DFT results

amorphous-phase GeSe2, one H2 molecule, at one cell's bottleneck, in a ring of 10 Ge and 10 Se atoms, centred 2.5 Å from the nearest atom of the undisturbed glass, closest contact H to Se 2.54 Å, at the transition state; r²SCAN+rVV10 (remark: a learned potential made the glass); harmonic wavenumber of the guest with the glass held still (highest mode) 4280 cm-1; harmonic wavenumber of the guest with the glass held still (2nd highest mode) 520 cm-1; harmonic wavenumber of the guest with the glass held still (3rd highest mode) 350 cm-1; harmonic wavenumber of the guest with the glass held still (4th highest mode) 280 cm-1; harmonic wavenumber of the guest with the glass held still (5th highest mode) 220 cm-1